Computed values

Within rev-vdW-DF2, SiHCH3 adsorption on Ru/Si-terminated CsCl-type RuSi(110) is found to have a shortest bond from adsorbate Si to surface Ru of 2.31 Å, a shortest bond from adsorbate Si to surface Si of 2.45 Å, a shortest bond from adsorbate H to surface Ru of 1.70 Å, a C-H bond length within the adsorbate of 1.10 Å, a C-Si bond length within the adsorbate of 1.87 Å and a Si-H bond length within the adsorbate of 1.80 Å.
Within r2SCAN+rVV10, Ru(0001) with adsorbed SiH4 and no other surface species or termination layer (coverage 0.99 per nm², reacted: split into SiH (on Ru) and 3 × H (on Ru), 3 Si-H bonds opened) is found to have a shortest bond from adsorbate Si to surface Ru of 2.35 Å and a shortest bond from adsorbate H to surface Ru of 1.67 Å.
SiCl2 on the bare RuAl(110) surface (intact molecule, surface coverage 1.00 nm^-2) was studied in vdW-DF2 (remark: at best metastable, as a reacted form is lower in r2SCAN+rVV10), where its shortest bond from adsorbate Si to surface Ru equals 2.42 Å.